Calculated properties

crystal  functional  new B–I bond length in the first product [Å]  first-product Mayer bond order for the newly created B–I bond  first product's Hirshfeld charge on boron [e]  length of the newly formed H–Cl bond in the second product [Å]  Mayer bond order (MBO) of the newly formed H–Cl bond in the second product
gas-phase proton-transfer reaction BCl$_2$I + HI → BClI$_2$ + HCl  ωB97X-D3(BJ)  2.10  1.33  0.06  1.28  0.99